PBE predicts that monoclinic ordered Sc0.6In0.4N (C2/m, #12) has an a-axis length of 10.77 Å, a b of 3.255 Å and a lattice parameter c of 7.924 Å.
r2SCAN predicts that WMo2C3 (P-6m2) has an a-axis length of 2.915 Å and a lattice parameter c of 8.483 Å.
PET-OMat-S (machine-learned potential) gives a neutral C vacancy (site 1 of 5) in Al4HfZrC5 (R3m) (33-atom cell, from the pure elements) a formation energy of 0.89 eV.
PET-OMat-S+D3(BJ) (machine-learned potential) predicts that rhombohedral AsI3 (R-3, #148) has a highest Gamma-point phonon wavenumber of the calculated cell of 199.1 cm⁻¹.
TPSS gives W substituting for Nb in TaNbO5 (Pm) (1 in 4) (remark: doubtful: it includes the strain energy of another functional's geometry) a ΔE_sub of 1.75 eV.
PBE+D3(BJ) gives NbSnS4 (P-3m1) a near-Fermi-level density of states (DOS, window half-width ≈ 0.4 eV) of 0.310 states/eV per atom.
vdW-DF2 predicts that an In atom occupying a Zn lattice site (In_Zn) in rhombohedral GaZnYO4 (R3m, #160) (1 of 4 replaced) (remark: doubtful: it includes the strain energy of another functional's geometry) has a ΔE_sub of 1.52 eV.
r2SCAN predicts that Hf5Zr (P-6m2) has a near-Fermi-level density of states (DOS, window half-width ≈ 0.4 eV) of 0.778 states/eV per atom.